Calculated properties

GGA-PBEsol predicts that a silver substitutional on palladium (Ag(Pd)) (site 1 of 3) in calcium palladium zinc germanide Ca2Pd4ZnGe3 (P-4m2) (substitution level 1/16) has a substitution energy E_sub of 1.1 eV.

mBEEF gives a (100) slab of barium tin germanide BaSn2Ge2 (I4/mmm) (4.9 Å thick film) a density of electronic states g(E) within roughly 0.2 eV on either side of the Fermi level of 0.494 states/eV per atom.